First-principles data

vdW-DF run on HfPd5Sc4(101) (#123), 12.8 Å thick film finished: electronic DOS in a window of about ±0.2 eV centered on the Fermi energy = 0.790 states/eV per atom
DFT (PBEsol) run on CuOSZn(11-20) (#156), 10.0 Å thick film finished: electronic DOS in a window of about ±0.2 eV centered on the Fermi energy = 0.523 states/eV per atom
DFT (r2SCAN) run on Hf2SiZn, thin film exposing the (010) face, slab thickness of about 9 Å, indexed in the ordered cell, Zn atoms nearest the surface replaced with Cd finished: electronic DOS in a window of about ±0.2 eV centered on the Fermi energy = 0.793 states/eV per atom
DFT (LDA) run on Co3Mn3Si2(11-20) (#160), 5.9 Å thick film finished: electronic DOS in a window of about ±0.2 eV centered on the Fermi energy = 0.813 states/eV per atom, spin polarization around the Fermi energy = -13.45 %, largest atomic spin magnetic moment = 3.954 μ_B
DFT (r2SCAN) run on Co2Ga4IrNi (#166) finished: electronic DOS in a window of about ±0.2 eV centered on the Fermi energy = 0.247 states/eV per atom, spin polarization around the Fermi energy = 11.31 %, largest atomic spin magnetic moment = 1.097 μ_B
AM05 run on CaIn2Ni, thin film exposing the (001) face, ~8 Å thick, outermost In replaced by Sn finished: electronic DOS in a window of about ±0.2 eV centered on the Fermi energy = 0.687 states/eV per atom
rVV10 run on ScSe4Te (#12) finished: electronic DOS in a window of about ±0.2 eV centered on the Fermi energy = 0.523 states/eV per atom, arithmetic mean of the Voigt and Reuss shear moduli = 10.00 GPa, Young's modulus E in the Hill approximation = 27.49 GPa, ν_H = 0.374
DFT (LDA) run on TiSn3S2Se6 (Cm), sheet, 1 layer finished: electronic DOS in a window of about ±0.2 eV centered on the Fermi energy = 0.133 states/eV per atom
MS-B86bl run on Cu7Ga2Zn2(010) (#44), 16.2 Å thick film finished: electronic DOS in a window of about ±0.2 eV centered on the Fermi energy = 0.288 states/eV per atom
DFT (r2SCAN) run on Zr6C2N (P42/mnm), (101) surface, 9.5 Å film finished: electronic DOS in a window of about ±0.2 eV centered on the Fermi energy = 0.678 states/eV per atom
DFT (PBEsol) run on Ba3Ge2In2(100) (#71), 11.2 Å thick film finished: electronic DOS in a window of about ±0.2 eV centered on the Fermi energy = 1.062 states/eV per atom
DFT (r2SCAN) run on InMg2Ni3(10-10) (#194), 8.8 Å thick film finished: electronic DOS in a window of about ±0.2 eV centered on the Fermi energy = 0.608 states/eV per atom